Calculated properties

compound & space group & case & method & remark & result \\
\hline
vanadium pentachloride (VCl$_{5}$) & P$\bar{1}$ & - & rev-vdW-DF2 & has imaginary modes & volume per atom 23.9 Å3/atom \\
a-HfO$_{2}$ (6.7 OH/nm²) & - & reaction C3H9Si* + H2O → C3H10OSi + H* at a full inhibitor layer of chlorotrimethylsilane (bound by SiMe3Cl + H* → SiC3H9* + HCl; 2.5 per nm²), 1.19 nm² periodic slab, gas held at 10 Pa & transition-state theory on r2SCAN+rVV10 & this method missed its lab check on layers' densities and losses; one patch of a glass that a learned potential made; with estimated vibrations & log10 of the site-normalized net reaction rate in s⁻¹ at 150 °C, with competing channels neglected -13.1; log10 of the site-normalized net reaction rate in s⁻¹ at 250 °C, with competing channels neglected -10.5; log10 of the site-normalized net reaction rate in s⁻¹ at 350 °C, with competing channels neglected -8.8; log10 of the site-normalized net reaction rate in s⁻¹ at 450 °C, with competing channels neglected -7.5 \\